DFT results

| Formula | Symmetry | Case | experimental value | Theory | Remark | Result |
|---|---|---|---|---|---|---|
| Ni3AgCu2Sn2 | Cmmm | neutral Sn vacancy (site 1 of 2), vs. pure elements, 32 atoms/cell | - | PBE | - | formation energy 1.8 eV |
| Sc6AlInN8 | P2/m | - | - | PET-OMat-S (machine-learned potential) | - | shear modulus (Hill average) 127.9 GPa; Young's modulus (Hill average) 314.5 GPa; highest zone-centre vibration of the computed cell 661.7 cm⁻¹; energy of mixing from Sc3InN4 and Sc3AlN4 in the R-3m structure 16.79 meV/atom |
| HfSi | - | (100) film, about 10 Å thick | - | PBEsol | - | density of states within about 0.2 eV of the Fermi level 0.510 states/eV per atom |
| Ti8CN3(100) surface | Cmmm | 10.4-Å-thick slab | - | PET-OMat-S (machine-learned potential) | - | surface energy 2.1 J/m2 |
| manganese monoxide (MnO) | R-3m | neutral O vacancy, periodic cell with 28 atoms | - | PBE | - | net spin moment of the cell 0.000 μB; largest spin moment on one atom 4.328 μB |
| α-aluminium oxide(0001) surface | - | 4.3-Å-thick slab | Al2O3 (amorphous): electron affinity = 3 eV | PBEsol | - | electron affinity 2.2 eV |
| MoSeTe | P-3m1 | neutral Se vacancy, biaxially strained by +1.2% in the (0001) plane (ordered-cell indices), supercell of 24 atoms, chemical potentials of the pure elements | - | r2SCAN | doubtful: it includes the strain energy of another functional's geometry | formation energy 3.4 eV |
| NbSnS3Se | P3m1 | substitutional Ta on the Nb site, substituted fraction x = 1/4 | - | LDA | - | density of states within about 0.4 eV of the Fermi level 0.375 states/eV per atom |
| GaAl2PAs2 | P3m1 | (11-20) surface, 5.9 Å film | - | PBEsol | - | surface energy 0.9 J/m2 |
| In5AlN2Sb4 | Pm | - | - | PBE+D3 | - | density of states within about 0.4 eV of the Fermi level 0.189 states/eV per atom |
| LiAuO | I4/mmm | - | - | PBE | - | volume 14 Å³/atom |
| Mo2SeTe3 | Pm | - | - | r2SCAN+rVV10 | - | density of states within about 0.4 eV of the Fermi level 0.322 states/eV per atom |
| Cu2Sb-type manganese aluminum germanide | - | - | - | SevenNet-l3i5 (machine-learned potential) | - | formation energy -0.2 eV/atom |
| fcc metallic lithium(001) surface | - | 12.9-Å-thick slab | Li (bcc, Im-3m): work function = 2.93 eV (298 K) | LDA | - | work function 2.7 eV |
| NbV2Si6(001) surface | C222 | 12.9-Å-thick slab | - | PBE | - | mean distance to the nearest neighbour 2.504 Å; distance between the film's outermost nuclei 10.96 Å; shortest distance between two atoms 2.446 Å |
| WGeSi | I4mm | (110) surface, 9.3 Å film | - | revPBE | - | work function 4.5 eV |
| zincite (zinc(II) oxide) | - | neutral O vacancy, periodic cell with 36 atoms | undoped ZnO (P63mc): band gap = 3.37 eV (300 K) | optB88-vdW | - | computed widest gap near the Fermi level 1.595 eV; computed gap between filled and empty levels 1.595 eV |
| NbMn | Cmmm | - | - | PBEsol | - | density of states within about 0.2 eV of the Fermi level 1.096 states/eV per atom; mean Fermi velocity 3.857 10⁵ m/s; spin polarisation near the Fermi level 34.69 %; largest spin moment on one atom 0.661 μB |
| In4PAsSb2 | P3m1 | neutral Sb on the As site, -0.75% biaxial strain in the (0001) plane of the ordered structure, 32-atom supercell | - | r2SCAN+rVV10 | - | computed gap between filled and empty levels 0.000 eV |
| Ca4Te3Se | Pm-3m | Sb substituting for Se, 1 in 4 | - | PBEsol | doubtful: the moment doesn't fit the electron count, so bands are partly filled on this k-mesh | computed widest gap near the Fermi level 1.034 eV; computed gap between filled and empty levels 0.000 eV |
| Co2NiSi6 | P-3m1 | - | - | LDA | - | density of states within about 0.4 eV of the Fermi level 0.222 states/eV per atom |
| Hf4ZrN5 | R-3m | neutral Hf vacancy (site 1 of 2), periodic cell with 40 atoms | - | PBEsol | - | density of states within about 0.4 eV of the Fermi level 0.262 states/eV per atom |
| Ta3Al5 | P4/mmm | substitutional Zn on the Al site (next to 8 Al and 4 Ta), substituted fraction x = 1/20 | - | PBEsol | - | density of states within about 0.4 eV of the Fermi level 0.409 states/eV per atom |
| MoGe | P6/mmm | - | - | LDA | doubtful: it includes the strain energy of another functional's geometry | formation energy 0.0 eV/atom |
| ZrTi2Ta2N5 | Immm | - | - | SCAN | - | density of states within about 0.4 eV of the Fermi level 0.437 states/eV per atom |
| NbW(100) surface | Cmmm | 9.6-Å-thick slab | - | MACE-MPA-0 (machine-learned potential) | - | surface energy 3.0 J/m2 |
| Hf3AlC | Cmcm | - | - | PBE | - | volume 17 Å³/atom |
| ZrSnS4 | P2/m | - | - | HSE06 | - | computed band gap 0.5 eV |
| Ca2Au2Pb | P4/mbm | - | - | PBE+D3 | - | density of states within about 0.2 eV of the Fermi level 0.371 states/eV per atom |
| KRbNiO2 | Cmcm | - | - | HSE06 | - | largest spin moment on one atom 1.414 μB |
| Li2GaAlO4 | C2/m | - | - | PBE | - | computed band gap 4.5 eV |
| Zn4S3Te | P3m1 | - | - | PBEsol | - | computed smallest direct gap 0.209 eV |